Simulation summary

crystal  space group  method  optical dielectric constant  frequency of the softest optical mode at the Brillouin-zone center [cm^-1]  frequency of the highest optical mode at the Γ point (LO–TO splitting included) [cm^-1]
CsHgScSe3  Cmcm, #63  HSEsol  6.02  33  269